Simulation summary

formula & symmetry & case & method & result \\
\hline
(010)-oriented Sb₄SeTe₅ surface & Cm & thickness t = 4.2 Å & DFT-PBEsol & surface formation energy 0.25 J m-2 \\
SeTeZn₂ & R3m & - & Stillinger-Weber (force field) & V/N 25.6 Å³ per atom \\